First-principles data

cyclo[CCCH2CHCCHCHCH2]_ads → cyclo[CCCH2CHCCCHCH2]_ads + H_ads at the rhodium (211) surface by rev-vdW-DF2 → length of the breaking C-H bond in the transition state 1.58 Å, transition-state imaginary-mode wavenumber with immobile slab atoms, sign dropped 829 1/cm, net Bader charge on the adsorbate in the activated complex -0.67 e, zero-point vibrational energy correction to the forward reaction barrier -0.10 eV
La-doped HfO2/SiO2 on Si(001), Si atom (bonded to 3 Si at 2.35 to 2.42 Å; 0.0 Å from the defect's centre; 0.4 Å into the Si from the Si/SiO2 interface at the channel's lower face) at a Si dangling bond (backed by three Si) (charge -1; 0.4 Å into the Si from the Si/SiO2 interface at the channel's lower face) in a stack by r2SCAN ΔSCF on HSE06 geometries (remark: atoms' shifts narrowly missed their lab check; one small model of the interface; the frozen core made Si's shifts 12% too large in test molecules) → Si 2p binding energy shift with respect to the same atom without the defect -1.46 eV
the reaction AlF* + H* → Al* + HF* on Al/Co-terminated CoAl(110) by rev-vdW-DF2 (remark: this method puts whole depositions too far uphill) → reaction energy relative to isolated adsorbed species, without coadsorbate interactions 2.71 eV
first transition state in the aqueous oxidation of the Ge-Si bond of GeH3-SiH3 (a cluster model of SiGe) by HO2⁻, 3 further explicit waters, etchant at 1 mol/L, multistep oxidation; at this point: Si-O forms by B3LYP-D4/C-PCM → Ge-Si bond distance (bond to the leaving group) 2.384 Å, imaginary-mode frequency νi (magnitude) 55 1/cm
amorphous In-Ga oxide (In:Ga = 1:1), Ga atom (with a share of the trapped electrons; neighbours O at 1.88, 1.91 and 1.95 Å; nearest metal Ga at 2.56 Å; 1.7 Å from the defect) at an O vacancy (charge 0; the missing O was bonded to 1 In and 2 Ga; nearest metals Ga at 1.7 Å, Ga at 1.7 Å, In at 2.5 Å, In at 2.9 Å and Ga at 3.2 Å) by r2SCAN ΔSCF (remark: not checked against measurements; a learned potential made the glass) → Ga 2p chemical shift in binding energy, referenced to the average of all Ga sites in the defect-free film -0.57 eV
Mo(110), with half a layer of O in threefold hollows (2×1), N atom (bonded to 2 C and Hf; one of 2 alike) of intact adsorbed Hf(NMe2)4, coverage 0.89 per nm² by r2SCAN on r2SCAN+rVV10 geometries (remark: partly dissociated, with a bond stretched by over 18%; at best metastable, as a reacted form is lower) → Bader charge on N in the ground state -1.30 e, spread of the N 1s initial-state shifts across like atoms (highest minus lowest) 0.07 eV
diamond cubic Si [Fd-3m], vacancy of Si next to a vacancy of Si, in its lowest form at each charge by hybrid DFT (HSE06) (remark: the spin is unsure) → transition level ε(0/-) measured from the VBM 0.81 eV, rate of change with pressure of ET − EV for the (0/-1) level 8 meV/GPa, rate of change with pressure of EC − ET for the (0/-1) level -26 meV/GPa
polar o-Hf0.5Zr0.5O2 with 6.25% of the cations replaced by Ce, +2% biaxially strained (001) film, disorder represented by a single Hf15Zr15Ce2O64 SQS, concerted polarization flip, polar and spacer layers exchanging roles by r2SCAN+rVV10 → volume per cation site (TS) 35.17 Å³, calculated band gap (at the transition state) 2.34 eV
a-InGaO (In:Ga = 1:2), O atom (neighbours Ga at 1.88 Å (which has 4 O), Ga at 1.89 Å (4 O), In at 2.27 Å (5 O); 2.92 Å from the defect) at an O vacancy holding one H (charge +1; as H on metal; the missing O was bonded to 2 In and 1 Ga; nearest metals Ga at 1.9 Å, In at 2.2 Å, In at 2.4 Å, Ga at 3.0 Å and Ga at 3.4 Å) by HSE06 ΔSCF on r2SCAN geometries (remark: not checked against measurements; a learned potential made the glass; without the cell's charged background, about 0.2 eV higher per unit of positive charge) → O 1s chemical shift in binding energy, referenced to the average of all O sites in the defect-free film 0.49 eV
bare (110) face of tungsten, reaction MoCl5 → MoCl4* + Cl* at a full inhibitor layer of CF3COOH (bound by CF3COOH → C2OF3* + O* + ½ H2; 3.4 per nm²), 1.48 nm² periodic slab model by r2SCAN+rVV10 (remark: not checked against measurements) → adsorbed-product state energy with respect to the isolated reactants -1.42 eV
gas-phase reaction TiCl3(OMe) → TiHCl3 + HCHO by CCSD(T)//PBE0-D3(BJ) (remark: not checked against measurements) → reaction enthalpy at 298 K 275.1 kJ mol⁻¹
amorphous In-Ga-Zn oxide (In:Ga:Zn = 2:1:2), O atom (bonded to 3 In and 1 Zn; to 2 In and 1 Zn without the defect; 2.45 Å from the defect) at interstitial H (charge -1; as H on metal; nearest metals In at 1.9 Å, In at 2.0 Å, Zn at 3.1 Å, Zn at 3.2 Å and In at 3.3 Å) by LAK on r2SCAN geometries (remark: such values missed their lab check; a learned potential made the glass; the structure isn't a minimum in HSE06; usually not the lowest form at this charge) → NQCC C_Q for ¹⁷O 2.31 MHz